First-principles data

1. Li₂HgZnI₄ (No. 121): derived from G0W0 from HSE06 G0W0 correction to the HSE06 band gap 1.22 eV
2. K₄PbO₃(O₂) (No. 2), start: HSE06: derived from G0W0 from HSE06 G0W0 correction to the HSE06 band gap 1.60 eV
3. Na11BiSn4O16 (P2), start: HSE06: derived from G0W0 from HSE06 G0W0 correction to the HSE06 band gap 1.39 eV
4. ScGeIF₅ (No. 8), start: HSE06: derived from G0W0 from HSE06 G0W0 correction to the HSE06 band gap 1.98 eV
5. CdZnTe₂ (No. 115): derived from G0W0 from HSE06 G0W0 correction to the HSE06 band gap 0.41 eV
6. Cd₈Te₇Se (No. 216): derived from G0W0 from HSE06 G0W0 correction to the HSE06 band gap 0.36 eV
7. chalcopyrite CdSiP₂: derived from G0W0 from HSE06 G0W0 correction to the HSE06 band gap 0.32 eV
8. Cs₄VS₅ (No. 12), start: HSE06: derived from G0W0 from HSE06 G0W0 correction to the HSE06 band gap 1.12 eV